the reaction Ru(acac)2(CO)2* → Ru(acac)2(CO)* + CO* on Ru(0001) precovered with 1.3 acac per nm² (1.59 nm² cell, acac: acetylacetonate) was studied in rev-vdW-DF2 (remark: this method missed its lab check on clean surfaces' barriers), where its activation barrier from the adsorbed reactant equals 0.46 eV and its energy of the transition state less that on the clean surface, both relative to the gas equals 0.33 eV. the reaction H2* → 2 H* on Si-terminated CoSi2(111) precovered with 16.1 Si per nm² (1.12 nm² cell) was studied in optB88-vdW//rev-vdW-DF2 (remark: the same calculation in rev-vdW-DF2 missed its lab check on clean surfaces' barriers), where its activation barrier from the adsorbed reactant equals 0.82 eV, its reverse activation barrier from the separately adsorbed products equals 1.58 eV and its energy of the transition state relative to the gas-phase reactant equals 0.77 eV. the dissociation of adsorbed ZnF into adsorbed Zn and F on Rh(111) was studied in r2SCAN+rVV10//rev-vdW-DF2 (remark: the same calculation in rev-vdW-DF2 missed its lab check; the slab's lower magnetic state isn't used), where its activation barrier from the adsorbed reactant equals 0.73 eV. Within RPBE//rev-vdW-DF2, the reaction Ni(acac)* → Ni(CH3C(O)CHC(CH2)O)* + H* on Ni(111) (acac: acetylacetonate) is found to have an activation barrier from the adsorbed reactant of 1.32 eV. the reaction AlCpI2* → AlI2* + (Cp)* on Al/Rh-terminated RhAl(110) was studied in optB88-vdW//rev-vdW-DF2 (remark: the same calculation in rev-vdW-DF2 missed its lab check; close to its periodic image, so may depend on the cell's size; the barrier may be far too high, as the path may not begin at the reactant's lowest pose; only an estimate, as no saddle converged), where its activation barrier from the adsorbed reactant equals 1.12 eV and its energy of the transition state relative to the gas-phase reactant equals -1.85 eV. Within rev-vdW-DF2, the decomposition of surface-bound Al(CH3)F2 to surface-bound AlF2 and CH3 on aluminum-terminated Al3Ta(110) (remark: this method missed its lab check) is found to have an activation barrier from the adsorbed reactant of 0.94 eV and an energy of the transition state relative to the gas-phase reactant of -1.14 eV. Within rev-vdW-DF2, the reaction Mo(cyclo[CCHCHCHCH])(Cp)* → Mo(Cp)* + cyclo[CCHCHCHCH]* on Mo(321) (remark: this method missed its lab check) is found to have an activation barrier from the adsorbed reactant of 0.37 eV. Within rev-vdW-DF2, the dissociation of adsorbed C2H2 into 2 adsorbed CH on Ru/Si-terminated CsCl-type RuSi(110) (remark: this method missed its lab check) is found to have an activation barrier from the adsorbed reactant of 1.19 eV and an energy of the transition state relative to the gas-phase reactant of -0.68 eV.